Simulation summary

PbSO [P21212] / LAK (remark: doubtful: it includes the strain energy of another functional's geometry) / energy of mixing from PbO2 and PbS2 in the Pbcn structure 67.82 meV/atom